When CaYAg2Ga4 (Amm2) (-4.5% uniaxial strain along [100], other dimensions held) is calculated with DFT (PBEsol), the N(E) within ~0.2 eV of E_F is 0.279 states/eV per atom, the ΔE vs. the undeformed cell is 17.55 meV per atom and the tension-positive uniaxial stress is -6.643 GPa.
We ran MS2 on FeIr3 (Pm-3m) (remark: doubtful: the cell isn't fully relaxed) and found that its N(E) within ~0.2 eV of E_F is 1.027 states/eV per atom, its Fermi velocity averaged over the Fermi surface is 3.685 10⁵ m/s, its spin polarization near E_F is 37.80 % and its largest single-site spin moment (m_max) is 2.884 Bohr magnetons.